First-principles data

Sr$_5$Te$_4$Se (#139), hole transport by r2SCAN + spin-orbit coupling -> Seebeck coefficient at 900 K (doping 1e+18 per cm³) 602 μV/K, Seebeck coefficient at 900 K (doping 1e+19 per cm³) 404 μV/K, Seebeck coefficient at 900 K (doping 1e+20 per cm³) 216 μV/K, Seebeck coefficient at 900 K (doping 1e+21 per cm³) 81 μV/K
BaNb$_2$O$_6$ (#51), conduction-band electrons by r2SCAN + spin-orbit coupling -> Seebeck coefficient at 900 K (doping 1e+18 per cm³) -673 μV/K, Seebeck coefficient at 900 K (doping 1e+19 per cm³) -475 μV/K, Seebeck coefficient at 900 K (doping 1e+20 per cm³) -278 μV/K, Seebeck coefficient at 900 K (doping 1e+21 per cm³) -102 μV/K